First-principles data

Compound, System, Functional, Remark, Result
alpha-cristobalite SiO2 (101) surface carrying 4.9 × 10¹⁴ single silanols/cm², "band of the antisymmetric Si-H stretch of SiH2 bonded to Cl and O (one mode per cell) at the reacting site after the step O-SiMe3* + SiH2Cl2 → O-SiH2Cl* + SiMe3Cl (earlier: SiMe3(NMe2) binds at O-H and loses NMe2 as HNMe2), cell area 1.6 nm²", rev-vdW-DF2, such values missed their lab check in r2SCAN+rVV10; the product may have lower forms, harmonic wavenumber 2206 cm-1
hydroxylated monoclinic HfO2(-111) slab carrying 2.3 bridging and 2.3 terminal OH groups per square nanometer, "gain peak (mostly the antisymmetric deformation of CH3 bonded to C; the higher in wavenumber of 2 such) in the infrared difference spectrum (after less before, reacting groups only, field normal to the surface, 20 cm-1 line width) of the step O-H* + GaEt3 → O-GaEt2* + C2H6, cell area 1.3 nm²", r2SCAN+rVV10, such values missed their lab check in r2SCAN+rVV10; the product may have lower forms, harmonic wavenumber 1490 cm-1
β-Si3N4(0001) with 6.0 NH2 and 6.0 NH per nm², "gain peak (mostly the N-H stretch of weakly hydrogen-bonded NH bonded to two Si) in the infrared difference spectrum (after less before, reacting groups only, field normal to the surface, 20 cm-1 line width) of the step N-H* + N-HfCl3* → (N)2HfCl2* + HCl (earlier: HfCl4 binds at N-H and loses Cl as HCl), 1.5 nm² cell", r2SCAN+rVV10, such values missed their lab check in r2SCAN+rVV10; the product may have lower forms, harmonic wavenumber 3437 cm-1
amorphous InGaZnO4 surface model (OH coverage = 6.9 nm⁻²), "band of the O-H stretch of OH bonded to Ga and Ti (one mode per cell) at the reacting site after the step O-H* + TiCl4 → O-TiCl3* + HCl, cell area 1.2 nm²", DFT-PBEsol, "such values missed their lab check in r2SCAN+rVV10; one small patch, and a learned potential made the glass; the product may have lower forms", harmonic wavenumber 3591 cm-1
"otherwise clean Si(001)-2×1, with its top layer of Ge", "band of the antisymmetric Ge-Si stretch of SiH bonded to two Ge and Si (mixed with the motion of the slab's own bonds; one mode per cell) at the reacting site after the step SiH2* → SiH* + H* (bridging neighbouring atoms of two dimers in one row (Ge and Ge)), cell area 2.4 nm²", r2SCAN+rVV10, the product may have lower forms, harmonic wavenumber 345 cm-1; harmonic wavenumber with D in place of H 335 cm-1